Lu4AsTe3 (Cmmm), at 1.5 GPa; DFT (LDA); density of states N(E) averaged over approximately EF ± 0.2 eV 0.400 states/eV per atom
In2S3 (Pnma); r2SCAN+D3(BJ); electron effective mass m* 0.22 m_0
TiSSe, 2D form, uniaxial strain εyy = +4%, y in-plane and ⊥ shortest lattice vector; DFT (PBEsol); mean NN distance 2.445 Å; thickness between the outermost atoms 2.926 Å; minimum distance from S to its nearest neighbors 2.393 Å; longest S–neighbour distance in the first coordination sphere 2.410 Å; in-plane transverse strain -0.855 %
TiTaCu5Pt (No. 25), -3.6% equibiaxial strain in (001), other strain components zero; MS-PBEl; density of states N(E) averaged over approximately EF ± 0.2 eV 0.609 states/eV per atom
InAlPSb (No. 156), keeping the InGaPSb lattice; SevenNet-0 (machine-learned potential); elastic stiffness coefficient c44 14.38 GPa; νH 0.344; longitudinal sound velocity vl (polycrystalline) 4.212 km s⁻¹; speed of sound (shear waves, polycrystal) 2.052 km s⁻¹; Debye temperature ΘD from the average sound velocity 225.5 K
RuCu4Al2 (No. 107); MACE-MPA-0 (machine-learned potential); lowest zone-center optical phonon frequency (negative if imaginary) 61.58 cm-1
TaNbCN (No. 5); DFT (PBEsol); density of states N(E) averaged over approximately EF ± 0.4 eV 0.328 states/eV per atom; energy difference ΔE with respect to the C2/m ordered configuration -0.158 meV per atom
Zn4O3S (I-42m); MACE-MPA-0 (machine-learned potential); bulk modulus 97 GPa
Mg5FeNi2O8 (No. 123); DFT (PBEsol) (remark: not the ground state); density of states N(E) averaged over approximately EF ± 0.4 eV 0.378 states/eV per atom; DOS spin polarization near EF -59.80 %; arithmetic mean of the Voigt and Reuss shear moduli 94.31 GPa; Young's modulus E in the Hill approximation 235.0 GPa; elastic stiffness coefficient c11 254.3 GPa; elastic stiffness coefficient c12 97.75 GPa
Sr3GeO (No. 62), -1.2% [010] uniaxial strain; DFT (r2SCAN); longest Sr–neighbour distance in the first coordination sphere 2.574 Å; average Poisson strain 0.247 %
Ba2Pb2As2O (No. 139), keeping the Ba2Ca2As2O lattice; DFT (PBEsol); density of states N(E) averaged over approximately EF ± 0.2 eV 0.141 states/eV per atom
HfZr3TiO10 (No. 160); DFT (PBEsol); formation energy from the elements -3.41 eV per atom
C4H11NO2S (No. 31), +2.25% [100]/[001] shear strain; HISS; calculated direct band gap 8.883 eV; mh* (harmonic average over directions) 1.447 m_0
AgCu8 (No. 162); DFT (PBEsol); calculated energy band gap 0.00 eV
RbCrS2 (C2/c), on the lattice of RbCrSe2; r2SCANh; net magnetic moment μ 0.00 μ_B/atom
LiCa2AgP2 (No. 187); SOGGA11 (remark: without LO-TO splitting); top zone-centre optical mode 394 cm-1